Calculated properties

formula & symmetry & case & theory & remark & result \\
\hline
clean RuAl(110) & - & C atom (bonded to 2 O and C, and to Ru of the surface) of intact adsorbed CF3COOH, surface concentration Γ = 1.00 nm⁻² & r2SCAN ΔSCF on r2SCAN+rVV10 geometries & not checked against measurements & vacuum-referenced C 1s binding-energy shift (work function of the adsorbate-free surface added) vs. gas-phase CF$_{3}$COOH (C bonded to 2 O and C) -4.70 eV; C 1s XPS shift, initial-state part (ref. C bonded to 2 O and 1 C in CF$_{3}$COOH gas, Φ of adsorbate-free surface added) -0.58 eV; screening contribution to the C 1s binding energy shift with respect to C bound to 2 O and C in gaseous CF$_{3}$COOH (adsorbate-free surface work function added) -4.12 eV \\
pristine rhodium (111) substrate & - & C atom (in CO; bonded to O, and to 3 Rh of the surface) of the adsorbed product of the step Ru(dmbd)(CO)3 → Ru(dmbd)(CO)2* + CO* (dmbd = 2,3-dimethylbutadiene), surface concentration Γ = 1.01 nm⁻² & RPBE ΔSCF on r2SCAN+rVV10 geometries & not checked against measurements; the product may have lower forms & C 1s XPS chemical shift vs. C bonded to O and Ru in the free Ru(dmbd)(CO)$_{3}$ molecule, corrected by adding the bare surface's work function -2.50 eV \\
pristine iridium (111) substrate & - & C atom (bonded to O, and to Ir of the surface) of intact adsorbed CO, surface concentration Γ = 0.98 nm⁻² & RPBE ΔSCF on r2SCAN+rVV10 geometries & not checked against measurements & chemical shift of the carbon 1s binding energy relative to carbon bonded to oxygen in CO vapour, corrected by adding the work function of the adsorbate-free surface -4.82 eV \\
bare Ru(0001) & - & C atom (bonded to 3 F and C; C-F 1.33 to 1.37 Å, C-C 1.50 Å) of intact adsorbed hexafluoroacetylacetone (enol), coverage 0.99 per nm² & PBEsol ΔSCF on r2SCAN+rVV10 geometries & not checked against measurements & core-level C 1s binding-energy shift (relative to C bonded to 3 F and C in gaseous Hhfac, 1.34, 1.34, 1.34 and 1.52 Å from its heavy neighbours, after adding the adsorbate-free surface's work function) -2.34 eV \\
amorphous SiO2 with 4.1 OH per nm² & - & C atom (in C4H12N, which has no bond to the surface; bonded to N and 3 C) of reacted tBuNH2 (turned into C4H12N (with H from the slab, with no bond to the surface)), coverage 0.69 per nm² & r2SCAN ΔSCF on r2SCAN+rVV10 geometries & not checked against measurements; one small patch, and a learned potential made the glass; the surface is metastable, as it has a lower form; other products may be lower & core-level C 1s binding-energy shift (relative to C bonded to N and 3 C in gaseous tBuNH2) 1.00 eV; initial-state part of the C 1s shift (relative to C bonded to N and 3 C in gaseous tBuNH2) 1.70 eV; final-state (screening) part of the C 1s shift (relative to C bonded to N and 3 C in gaseous tBuNH2) -0.70 eV \\
4H-SiC & P63mc & Cl on C's site, 4H polytype, charge -1, on the C site with 4 Si at 1.88 to 1.90 Å, atom: C with 4 Si at 1.86 to 1.89 Å, 5.4 Å from the defect & PBEsol ΔSCF on r2SCAN geometries & such values missed their lab check & C 1s binding energy shift with respect to the corresponding site in the pristine bulk -0.42 eV; C 1s core-level binding energy shift relative to the average over C sites in the perfect crystal -0.45 eV \\
amorphous Al2O3 with 7.2 OH per nm² & - & C atom (bonded to 2 H, C and S) of intact adsorbed EtSH, coverage 0.90 per nm² & HSE06 ΔSCF on r2SCAN+rVV10 geometries & not checked against measurements; one small patch, and a learned potential made the glass; the surface is metastable, as it has a lower form & core-level C 1s binding-energy shift (relative to C bonded to 2 H, C and S in gaseous EtSH) -0.22 eV \\
clean TiN(100) & - & C atom (bonded to 2 H, N and C) of intact adsorbed BuNH2, surface concentration Γ = 0.86 nm⁻² & r2SCAN ΔSCF on r2SCAN+rVV10 geometries & not checked against measurements; the hole is probably overscreened in this small cell & core-level C 1s binding-energy shift (relative to C bonded to 2 H, N and C in gaseous BuNH2, after adding the adsorbate-free surface's work function) -1.10 eV; final-state (screening) part of the C 1s shift (relative to C bonded to 2 H, N and C in gaseous BuNH2, after adding the adsorbate-free surface's work function) -2.09 eV \\
pristine copper (111) substrate & - & C atom (bonded to 3 H and C) of intact adsorbed EtOH, surface concentration Γ = 1.14 nm⁻² & RPBE ΔSCF on r2SCAN+rVV10 geometries & not checked against measurements; the hole is probably overscreened in this small cell & core-level C 1s binding-energy shift (relative to C bonded to 3 H and C in gaseous EtOH, after adding the adsorbate-free surface's work function) -0.95 eV \\
SiO$_{2}$ on polar 4H-SiC surfaces & - & C atom (bonded to 1 H at 1.08 Å and 3 Si at 1.86 to 1.87 Å; bonded to the added H; 0.8 Å into the 4H-SiC from the interface at the C face (000-1) of 4H-SiC) at interstitial H (charge 0; spin moment 1 μB; 0.3 Å into the amorphous SiO2 from the interface at the C face (000-1) of 4H-SiC) in a stack & PBEsol ΔSCF on HSE06 geometries & atoms' shifts narrowly missed their lab check; one small model of the interface; the mean of any spin-split line & C 1s core-level shift relative to the mean binding energy inside defect-free 4H-SiC 0.00 eV \\
pristine molybdenum (110) substrate & - & C atom (bonded to 2 C and F, and to 2 Mo of the surface) of intact adsorbed hexafluorobutadiene, surface concentration Γ = 0.89 nm⁻² & PBEsol ΔSCF on r2SCAN+rVV10 geometries & not checked against measurements; at best metastable, as a reacted form is lower & core-level C 1s binding-energy shift (relative to C bonded to 2 C and F in gaseous C4F6, after adding the adsorbate-free surface's work function) -3.35 eV \\
Si$_{0.5}$Ge$_{0.5}$(100)(2×1) surface with one hydrogen atom bonded to each end of every dimer & - & C atom (in C3H7O; bonded to H, O and 2 C) of reacted acetone (turned into C3H7O (with H from the slab, on Si)), surface concentration Γ = 0.82 nm⁻² & r2SCAN ΔSCF on r2SCAN+rVV10 geometries & not checked against measurements; one random arrangement of the alloy; other products may be lower & core-level C 1s binding-energy shift (relative to C bonded to O and 2 C in gaseous acetone) -2.78 eV; initial-state part of the C 1s shift (relative to C bonded to O and 2 C in gaseous acetone) -0.56 eV; final-state (screening) part of the C 1s shift (relative to C bonded to O and 2 C in gaseous acetone) -2.22 eV \\
bare bixbyite Y2O3(111) & - & C atom (in C2H3O2; bonded to 2 O and C) of reacted acetic acid (split into C2H3O2 (on Y) and H (on O)), coverage 0.52 per nm² & PBEsol ΔSCF on r2SCAN+rVV10 geometries & not checked against measurements; other products may be lower; less sure, as electrons probably drifted into a level that the hole pulls down & C 1s binding energy minus that of C bonded to 2 O and C in gaseous AcOH -1.79 eV \\
bare Si(100), with buckled dimers (p(2×2)) & - & C atom (bonded to 3 C) of intact adsorbed Pt(MeCp)Me3, coverage 0.85 per nm² & HSE06 ΔSCF on r2SCAN+rVV10 geometries & not checked against measurements; partly dissociated, with a bond stretched by over 18%; at best metastable, as a reacted form is lower; less sure, as electrons probably drifted into a level that the hole pulls down & core-level C 1s binding-energy shift (relative to C bonded to 3 C and Pt in gaseous Pt(MeCp)Me3) -1.06 eV \\
AlN(10-10) with one NH$_{2}$ adsorbed at each top-layer Al site and one H at each top-layer N site & - & C atom (in C9H24HfN3; bonded to 3 H and N; one of 3 alike) of the adsorbed product of the step N-H* + Hf(NEtMe)4 → N-Hf(NEtMe)3* + HNEtMe, surface concentration Γ = 1.08 nm⁻² & r2SCAN ΔSCF on r2SCAN+rVV10 geometries & not checked against measurements; the product may have lower forms & C 1s core-electron binding energy (CEBE) relative to that of C with 3 H and one N as bonded neighbors in the free TEMAH molecule -1.50 eV; initial-state C 1s CLS (ref. C bound to 3 H and N in TEMAH gas) -0.73 eV; final-state component of ΔBE(C 1s) vs. C bound to 3 H and N in Hf(NEtMe)4(g) -0.77 eV \\
(0001)-oriented β-Si$_{3}$N$_{4}$ with surface concentrations of 6.0 × 10¹⁴ NH$_{2}$/cm² and 6.0 × 10¹⁴ NH/cm² & - & C atom (in C8H11O2Si; bonded to 3 H and O; one of 2 alike) of the adsorbed product of the step N-H* + SiPh(OMe)3 → N-SiPh(OMe)2* + MeOH, surface concentration Γ = 0.67 nm⁻² & r2SCAN ΔSCF on r2SCAN+rVV10 geometries & not checked against measurements; the product may have lower forms & core-level C 1s binding-energy shift (relative to C bonded to 3 H and O in gaseous SiPh(OMe)3) -1.49 eV; initial-state part of the C 1s shift (relative to C bonded to 3 H and O in gaseous SiPh(OMe)3) -0.44 eV; final-state (screening) part of the C 1s shift (relative to C bonded to 3 H and O in gaseous SiPh(OMe)3) -1.05 eV \\
bare a-InGaZnO$_{4}$ & - & C atom (in CH3Zn; bonded to 3 H and Zn) of reacted ZnMe2 (split into CH3Zn (on O) and CH3 (on In)), surface concentration Γ = 0.86 nm⁻² & HSE06 ΔSCF on r2SCAN+rVV10 geometries & not checked against measurements; one small patch, and a learned potential made the glass; other products may be lower & core-level C 1s binding-energy shift (relative to C bonded to 3 H and Zn in gaseous ZnMe2) -0.76 eV \\
HfO$_{2}$(001) (monoclinic, clean surface) & - & C atom (in C5H7O2; bonded to O and 2 C; one of 2 alike) of reacted acetylacetone (enol) (split into C5H7O2 (on Hf) and H (on O)), surface concentration Γ = 0.95 nm⁻² & HSE06 ΔSCF on r2SCAN+rVV10 geometries & not checked against measurements; the surface is metastable, as it has a lower form; other products may be lower; less sure, as electrons probably drifted into a level that the hole pulls down & C 1s core-level shift relative to C bonded to O and 2 C in gas-phase Hacac (heavy-atom neighbors at 1.31, 1.38 and 1.49 Å) 0.39 eV \\
hydroxyl-covered anatase TiO$_{2}$(001) with a terminal OH density of 4.7 × 10¹⁴ cm⁻² & - & C atom (in C2H6In; bonded to 3 H and In; one of 2 alike) of the adsorbed product of the step O-H* + InMe3 → O-InMe2* + CH4, surface concentration Γ = 0.78 nm⁻² & r2SCAN ΔSCF on r2SCAN+rVV10 geometries & not checked against measurements; the real surface's full reconstruction is left out; the product may have lower forms & C 1s core-level shift relative to C bonded to 3 H and In in gas-phase InMe3 -0.52 eV; initial-state part of the C 1s shift (relative to C bonded to 3 H and In in gaseous InMe3) 0.57 eV; final-state (screening) part of the C 1s shift (relative to C bonded to 3 H and In in gaseous InMe3) -1.09 eV \\
diamond (carbon) & - & substitutional Zr atom, charge 0, atom: C with 4 C at 1.53 to 1.59 Å and 1 Zr at 2.58 Å, 2.6 Å from the defect & PBEsol ΔSCF on r2SCAN geometries & such values missed their lab check & binding-energy shift of the C 1s photoemission peak from its position in the defect-free material 0.52 eV \\
SiO2 on diamond(111) & - & C atom (bonded to 4 C at 1.54 to 1.55 Å; 1.2 Å into the diamond from the interface) in a stack & HSE06 ΔSCF & atoms' shifts narrowly missed their lab check; one small model of the interface & core-level C 1s binding-energy shift (relative to the mean line inside the diamond) -0.20 eV \\
α-germanium & - & Sn-C pair (Sn$_{Ge}$–C$_{Ge}$), at the measured lattice, charge 0, atom: C with 3 Ge at 2.08 Å and 1 Sn at 2.27 Å, part of the defect & r2SCAN ΔSCF & such values missed their lab check; one k-point can split like atoms by about 0.3 eV & C 1s core-level binding energy shift relative to substitutional C on the Ge site in charge state 0 -0.20 eV; initial-state C 1s binding-energy shift with respect to the C_Ge defect with charge 0 -0.19 eV; core-hole screening contribution to the C 1s binding-energy shift with respect to substitutional C_Ge with charge 0 -0.01 eV \\
clean C54 TiSi$_{2}$(001) surface & - & C atom (bonded to 3 H and C) of intact adsorbed EtSH, surface concentration Γ = 0.64 nm⁻² & r2SCAN ΔSCF on r2SCAN+rVV10 geometries & not checked against measurements; the thin slab distorts; the surface is metastable, as it has a lower form; the hole is probably overscreened in this small cell; a charge-transfer final state, so the main line may lie higher & core-level C 1s binding-energy shift (relative to C bonded to 3 H and C in gaseous EtSH, after adding the adsorbate-free surface's work function) -0.81 eV; final-state (screening) part of the C 1s shift (relative to C bonded to 3 H and C in gaseous EtSH, after adding the adsorbate-free surface's work function) -1.48 eV \\
Al$_{2}$O$_{3}$ layer on the 4H-SiC(0001) surface & - & C atom (bonded to 4 Si at 1.88 to 1.90 Å; 1.5 Å into the 4H-SiC from the interface at the Si face (0001) of 4H-SiC) in a stack & r2SCAN ΔSCF on HSE06 geometries & atoms' shifts narrowly missed their lab check; one small model of the interface & C 1s core-level shift with respect to the mean binding energy in the 4H-SiC interior -0.06 eV \\